Simulation summary

[MS-PBEl] Ge2H12B2N2 (P21/c, No. 14), P = 1 GPa: electron effective mass = 0.64 mₑ
[r²SCAN+rVV10] C20H8I2Mn2O8S2 (P-1): electron effective mass = 2.68 mₑ
[LAK] InAl2BP4 (Cm, No. 8): electron effective mass = 0.38 mₑ
[PBEsol] Na3CrI6 (P-31c, No. 163): electron effective mass = 5.29 mₑ
[r2SCAN] BaLaS2F (P4/nmm, No. 129): electron effective mass = 0.50 mₑ
[vdW-DF-cx] Sr2NF (Fd-3m): electron effective mass = 0.32 mₑ
[HSE06] SrSiOSe2 (P212121, No. 19): electron effective mass = 0.38 mₑ
[r2SCAN] Mg2Zn3S2Se3 (Imm2), +2% biaxial strain in the (010) plane, other dimensions held: electron effective mass = 0.18 mₑ
[GLLB-SC] Li9BiSb2 (Immm, No. 71), -1.5% equibiaxial strain in (001) (remark: doubtful): electron effective mass = 0.36 mₑ
[LDA] SrCa2As2 (P-3m1, No. 164): electron effective mass = 0.64 mₑ
[PBEsol] GaPbIO6 (P312): electron effective mass = 0.47 mₑ
[r²SCAN+D3(BJ)] C18H16N2O4 (P-1, No. 2), P = 1.5 GPa (remark: doubtful): electron effective mass = 2.75 mₑ